Simulation summary

Crystal & Space group & expt. & Functional & Calculated energy gap [eV] \\
\hline
W2MoN5 & Pc & - & r2SCAN & 0.00 \\
MgSe & Pm-3n, cubic & MgSe (zinc blende, F-43m): band gap 4.05 eV (300 K) & DD-RSH-CAM with spin-orbit coupling & 4.61 \\
AlSbO3 & Pcca, orthorhombic & - & r2SCAN+rVV10 & 2.36 \\
Hf3V2O8 & P2/c, monoclinic & - & HSE06 & 2.68 \\
SrGeO2 & P21 & - & r2SCAN & 0.00 \\
YFe5P3 & Pnma, orthorhombic & - & r2SCAN & 0.00 \\
BaLaMnF7 & P-1 & - & r2SCAN+U & 4.39 \\
Fe3Co4B3 & P63mc & - & r2SCAN & 0.00 \\
Ca3MoO5 & C2/c, monoclinic & - & r2SCAN & 0.71 \\
Co10AlB3 & Fm-3m, cubic & - & r2SCAN & 0.00 \\
Sc4PtSi4 & C2/m, monoclinic & - & r2SCAN & 0.00 \\
TaNb2O5 & P-1, triclinic & - & r2SCAN & 0.41 \\